Calculated properties

3R-MoTe2, p-type carriers by HSE06 + SOC => thermoelectric power (TEP) at 900 K with doping of 1e+18 per cubic centimetre 610 uV/K, thermoelectric power (TEP) at 900 K with doping of 1e+19 per cubic centimetre 526 uV/K, thermoelectric power (TEP) at 900 K with doping of 1e+20 per cubic centimetre 332 uV/K, thermoelectric power (TEP) at 900 K with doping of 1e+21 per cubic centimetre 155 uV/K
Mg2Nb2O7 (P-1), holes by HSE06 + SOC => thermoelectric power (TEP) at 900 K with doping of 1e+18 per cubic centimetre 808 uV/K, thermoelectric power (TEP) at 900 K with doping of 1e+19 per cubic centimetre 610 uV/K, thermoelectric power (TEP) at 900 K with doping of 1e+20 per cubic centimetre 412 uV/K, thermoelectric power (TEP) at 900 K with doping of 1e+21 per cubic centimetre 215 uV/K